DFT results

* cubic Na$_{3}$Sb: DFT-LDA (remark: without LO-TO splitting) highest phonon wavenumber at q = 0 (without LO–TO splitting) 174 cm^-1
* AlAgTi$_{2}$ (I4/mmm): PET-OMat-S (machine-learned potential) (remark: without LO-TO splitting) highest phonon wavenumber at q = 0 (without LO–TO splitting) 302 cm^-1
* Al$_{2}$InP$_{2}$As (I$\bar{4}$m2): DFT (PBEsol) (remark: without LO-TO splitting) highest phonon wavenumber at q = 0 (without LO–TO splitting) 418 cm^-1
* TiAlN2 (P-4m2): MACE-MPA-0 (machine-learned potential) (remark: without LO-TO splitting) highest phonon wavenumber at q = 0 (without LO–TO splitting) 598 cm^-1
* wurtzite AlP (P63mc): PET-OMAD-S (machine-learned potential) (remark: without LO-TO splitting) highest phonon wavenumber at q = 0 (without LO–TO splitting) 432 cm^-1
* Ru$_{3}$Rh (P$\bar{6}$m2): DFT (PBEsol) (remark: without LO-TO splitting) highest phonon wavenumber at q = 0 (without LO–TO splitting) 271 cm^-1
* SnGe (P-3m1): DFT (PBEsol) (remark: without LO-TO splitting) highest phonon wavenumber at q = 0 (without LO–TO splitting) 228 cm^-1
* W2Al3 (I4/mmm): PET-OMAD-S (machine-learned potential) (remark: without LO-TO splitting) highest phonon wavenumber at q = 0 (without LO–TO splitting) 361 cm^-1